DFT results

Q: What does r²SCAN give for neutral antisite Sc on the K sublattice (Sc(K)) in KScSeTe (R3m) (28-atom supercell, elemental reference states)?
A: The energy of formation is 1.92 eV.